1. A-type La$_2$O$_3$, Si incorporated on the La sublattice adjacent to Ge incorporated on the La sublattice, charge +1, spin 1/2, about C1 symmetry, nucleus: La with 7 O at 2.33 to 2.76 Å, 3.44 Å from the atom with the most spin, mean of 2 alike: HSE06 (remark: this charge is never the stable one; the isotropic part lacks core polarization) eigenvalue of the ¹³⁹La hyperfine interaction tensor with the smallest absolute value 14.1 MHz, intermediate-magnitude principal value of the ¹³⁹La hyperfine tensor 15.7 MHz, largest-magnitude principal value of the ¹³⁹La hyperfine tensor 20.8 MHz